Calculated properties

crystal	theory	remark	result
78SnO₂·22In₂O₃ glass	r2SCAN+rVV10	a learned potential made the glass	harmonic lattice specific heat CV at 100 K 0.158 J g⁻¹ K⁻¹; harmonic lattice specific heat CV at 150 K 0.233 J g⁻¹ K⁻¹; harmonic lattice specific heat CV at 200 K 0.292 J g⁻¹ K⁻¹; harmonic lattice specific heat CV at 250 K 0.336 J g⁻¹ K⁻¹; harmonic lattice specific heat CV at 300 K 0.368 J g⁻¹ K⁻¹; harmonic lattice specific heat CV at 400 K 0.408 J g⁻¹ K⁻¹
Si₃₃Te₄₉Se₁₈ glass	r2SCAN+rVV10	a learned potential made the glass	harmonic lattice specific heat CV at 100 K 0.183 J g⁻¹ K⁻¹; harmonic lattice specific heat CV at 150 K 0.219 J g⁻¹ K⁻¹; harmonic lattice specific heat CV at 200 K 0.242 J g⁻¹ K⁻¹; harmonic lattice specific heat CV at 250 K 0.256 J g⁻¹ K⁻¹; harmonic lattice specific heat CV at 300 K 0.265 J g⁻¹ K⁻¹; harmonic lattice specific heat CV at 400 K 0.275 J g⁻¹ K⁻¹
Ga₁₇Ge₆Sb₂₇Te₅₀ glass	r2SCAN+rVV10	a learned potential made the glass	harmonic lattice specific heat CV at 500 K 0.219 J g⁻¹ K⁻¹; harmonic lattice specific heat CV at 600 K 0.219 J g⁻¹ K⁻¹
amorphous Co53B26Fe21	DFT (r2SCAN)	a learned potential made the glass	harmonic lattice specific heat CV at 500 K 0.511 J g⁻¹ K⁻¹; harmonic lattice specific heat CV at 600 K 0.521 J g⁻¹ K⁻¹
Si₀.₇₈Zr₀.₂₂O₀.₇₀₆N₀.₈₆₃ glass	r2SCAN+rVV10	a learned potential made the glass	harmonic lattice specific heat CV at 100 K 0.183 J g⁻¹ K⁻¹; harmonic lattice specific heat CV at 150 K 0.309 J g⁻¹ K⁻¹; harmonic lattice specific heat CV at 200 K 0.420 J g⁻¹ K⁻¹; harmonic lattice specific heat CV at 250 K 0.514 J g⁻¹ K⁻¹; harmonic lattice specific heat CV at 300 K 0.592 J g⁻¹ K⁻¹; harmonic lattice specific heat CV at 400 K 0.707 J g⁻¹ K⁻¹
non-crystalline W₅₀Ir₄₀Au₁₀	DFT (r2SCAN)	a learned potential made the glass; some cells are partly ordered	harmonic lattice specific heat CV at 100 K 0.0983 J g⁻¹ K⁻¹; harmonic lattice specific heat CV at 150 K 0.115 J g⁻¹ K⁻¹; harmonic lattice specific heat CV at 200 K 0.122 J g⁻¹ K⁻¹; harmonic lattice specific heat CV at 250 K 0.126 J g⁻¹ K⁻¹; harmonic lattice specific heat CV at 300 K 0.128 J g⁻¹ K⁻¹; harmonic lattice specific heat CV at 400 K 0.130 J g⁻¹ K⁻¹
60.8ZrO₂·26.6Ta₂O₅·12.7HfO₂ glass	r2SCAN+rVV10	a learned potential made the glass	harmonic lattice specific heat CV at 500 K 0.410 J g⁻¹ K⁻¹; harmonic lattice specific heat CV at 600 K 0.425 J g⁻¹ K⁻¹
amorphous Fe73B20Ni7	DFT (r2SCAN)	a learned potential made the glass	harmonic lattice specific heat CV at 500 K 0.500 J g⁻¹ K⁻¹; harmonic lattice specific heat CV at 600 K 0.509 J g⁻¹ K⁻¹
85.1SiO₂·14.9P₂O₅ glass	r2SCAN+rVV10	a learned potential made the glass; the cells have voids	harmonic lattice specific heat CV at 500 K 0.963 J g⁻¹ K⁻¹; harmonic lattice specific heat CV at 600 K 1.03 J g⁻¹ K⁻¹
75.8SiO₂·24.2Bi₂O₃ glass	r2SCAN+rVV10	a learned potential made the glass	harmonic lattice specific heat CV at 100 K 0.167 J g⁻¹ K⁻¹; harmonic lattice specific heat CV at 150 K 0.235 J g⁻¹ K⁻¹; harmonic lattice specific heat CV at 200 K 0.290 J g⁻¹ K⁻¹; harmonic lattice specific heat CV at 250 K 0.335 J g⁻¹ K⁻¹; harmonic lattice specific heat CV at 300 K 0.371 J g⁻¹ K⁻¹; harmonic lattice specific heat CV at 400 K 0.423 J g⁻¹ K⁻¹
Ge₂₆Te₃₁Se₄₃ glass	r2SCAN+rVV10	a learned potential made the glass	harmonic lattice specific heat CV at 500 K 0.265 J g⁻¹ K⁻¹; harmonic lattice specific heat CV at 600 K 0.267 J g⁻¹ K⁻¹
amorphous Nb37Al35La28 oxide	r2SCAN+rVV10	a learned potential made the glass	harmonic lattice specific heat CV at 100 K 0.191 J g⁻¹ K⁻¹; harmonic lattice specific heat CV at 150 K 0.287 J g⁻¹ K⁻¹; harmonic lattice specific heat CV at 200 K 0.363 J g⁻¹ K⁻¹; harmonic lattice specific heat CV at 250 K 0.421 J g⁻¹ K⁻¹; harmonic lattice specific heat CV at 300 K 0.465 J g⁻¹ K⁻¹; harmonic lattice specific heat CV at 400 K 0.523 J g⁻¹ K⁻¹
non-crystalline Co₄₉Fe₂₄Zr₁₅Si₁₂	DFT (r2SCAN)	a learned potential made the glass	harmonic lattice specific heat CV at 100 K 0.230 J g⁻¹ K⁻¹; harmonic lattice specific heat CV at 150 K 0.309 J g⁻¹ K⁻¹; harmonic lattice specific heat CV at 200 K 0.350 J g⁻¹ K⁻¹; harmonic lattice specific heat CV at 250 K 0.372 J g⁻¹ K⁻¹; harmonic lattice specific heat CV at 300 K 0.386 J g⁻¹ K⁻¹; harmonic lattice specific heat CV at 400 K 0.400 J g⁻¹ K⁻¹
32.5In₂O₃·49SnO₂·18.5SiO₂ glass	r2SCAN+rVV10	a learned potential made the glass	harmonic lattice specific heat CV at 500 K 0.460 J g⁻¹ K⁻¹; harmonic lattice specific heat CV at 600 K 0.476 J g⁻¹ K⁻¹
32HfO₂·68TeO₂ glass	r2SCAN+rVV10	a learned potential made the glass	harmonic lattice specific heat CV at 100 K 0.157 J g⁻¹ K⁻¹; harmonic lattice specific heat CV at 150 K 0.221 J g⁻¹ K⁻¹; harmonic lattice specific heat CV at 200 K 0.268 J g⁻¹ K⁻¹; harmonic lattice specific heat CV at 250 K 0.303 J g⁻¹ K⁻¹; harmonic lattice specific heat CV at 300 K 0.329 J g⁻¹ K⁻¹; harmonic lattice specific heat CV at 400 K 0.363 J g⁻¹ K⁻¹
53.8In₂O₃·36.9GeO₂·9.2ZrO₂ glass	r2SCAN+rVV10	a learned potential made the glass	harmonic lattice specific heat CV at 500 K 0.457 J g⁻¹ K⁻¹; harmonic lattice specific heat CV at 600 K 0.472 J g⁻¹ K⁻¹
Ge₂₈Sb₃₆Te₁₇S₁₉ glass	r2SCAN+rVV10	a learned potential made the glass	harmonic lattice specific heat CV at 500 K 0.266 J g⁻¹ K⁻¹; harmonic lattice specific heat CV at 600 K 0.268 J g⁻¹ K⁻¹
Ge₂₉Si₃₂Se₃₉ glass	r2SCAN+rVV10	a learned potential made the glass	harmonic lattice specific heat CV at 500 K 0.393 J g⁻¹ K⁻¹; harmonic lattice specific heat CV at 600 K 0.398 J g⁻¹ K⁻¹
88Ta₂O₅·12Sc₂O₃ glass	r2SCAN+rVV10	a learned potential made the glass	harmonic lattice specific heat CV at 100 K 0.132 J g⁻¹ K⁻¹; harmonic lattice specific heat CV at 150 K 0.194 J g⁻¹ K⁻¹; harmonic lattice specific heat CV at 200 K 0.242 J g⁻¹ K⁻¹; harmonic lattice specific heat CV at 250 K 0.279 J g⁻¹ K⁻¹; harmonic lattice specific heat CV at 300 K 0.307 J g⁻¹ K⁻¹; harmonic lattice specific heat CV at 400 K 0.344 J g⁻¹ K⁻¹
29Al₂O₃·55.1HfO₂·15.9La₂O₃ glass	r2SCAN+rVV10	a learned potential made the glass	harmonic lattice specific heat CV at 500 K 0.434 J g⁻¹ K⁻¹; harmonic lattice specific heat CV at 600 K 0.450 J g⁻¹ K⁻¹
57.1TiO₂·14.9Ta₂O₅·23.8GeO₂·4.2Nb₂O₅ glass	r2SCAN+rVV10	a learned potential made the glass	harmonic lattice specific heat CV at 500 K 0.555 J g⁻¹ K⁻¹; harmonic lattice specific heat CV at 600 K 0.577 J g⁻¹ K⁻¹
67.9SiO₂·16.7Al₂O₃·6.8B₂O₃·8.6TiO₂ glass	r2SCAN+rVV10	a learned potential made the glass; the cells have voids	harmonic lattice specific heat CV at 500 K 0.985 J g⁻¹ K⁻¹; harmonic lattice specific heat CV at 600 K 1.05 J g⁻¹ K⁻¹
Ge₁₄Si₂₃Se₆₃ glass	r2SCAN+rVV10	a learned potential made the glass	harmonic lattice specific heat CV at 500 K 0.362 J g⁻¹ K⁻¹; harmonic lattice specific heat CV at 600 K 0.366 J g⁻¹ K⁻¹
Si₀.₆₁Y₀.₃₉O₁.₃₁₃N₀.₃₂₈ glass	r2SCAN+rVV10	a learned potential made the glass	harmonic lattice specific heat CV at 100 K 0.211 J g⁻¹ K⁻¹; harmonic lattice specific heat CV at 150 K 0.327 J g⁻¹ K⁻¹; harmonic lattice specific heat CV at 200 K 0.421 J g⁻¹ K⁻¹; harmonic lattice specific heat CV at 250 K 0.497 J g⁻¹ K⁻¹; harmonic lattice specific heat CV at 300 K 0.558 J g⁻¹ K⁻¹; harmonic lattice specific heat CV at 400 K 0.646 J g⁻¹ K⁻¹